formula & symmetry & system & observed & functional & remark & result \\
\hline
Cr$_{7}$Nb$_{5}$O$_{24}$ & Cmm2, no. 35 & (010)-oriented surface & - & the study of a molecule's splitting in DFT (r2SCAN, on a path from the gas that only a learned potential relaxed) & on the second side of (010) & H$_{2}$O dissociation barrier starting from the gas-phase molecule at the r2SCAN level 0.00 eV \\
Ba4Ir6O19 & I23 & - & - & r2SCAN+rVV10 & - & highest magnetic moment on any atom 0.34 μB; net magnetization 0.00 T; energetic preference for ferromagnetism over the lowest-lying alternative ordering -6 meV per magnetic atom \\
NaCuZnSiS$_{4}$ & I$\bar{4}$, no. 82 & (100)-oriented surface & - & r2SCAN & - & VBM depth below vacuum 5.49 eV \\
Sn(NO3)4 & P21/c & neutral O vacancy, O-rich & - & r2SCAN+rVV10 & - & formation energy 0.90 eV \\
Cs$_{6}$RbSiAs$_{7}$S$_{15}$ & P1, no. 1 & neutral arsenic vacancy (VAs), As-rich & - & r2SCAN+rVV10 & - & formation energy 0.67 eV \\
Cu2RhSiTe4 & I-42m & (114) surface & - & r2SCAN & perhaps lowered by a distortion & specific surface energy 0.21 J/m2 \\
MgO & P63/mmc & - & MgO (periclase, Fm-3m): density = 3581 kg/m³ (X-ray density); MgO (phase not stated): cohesive energy = 5.2 eV per atom (atomization enthalpy at 298 K, from measured heats, thermochemical cycle) & r2SCAN & - & density ρ 3.59 g/cm3; energy relative to the most stable decomposition products 41 meV per atom; cohesive energy E$_{c}$ 5.21 eV per atom \\
CaCu3Al2 & Pnma & - & - & r2SCAN & - & heat of formation -0.28 eV per atom \\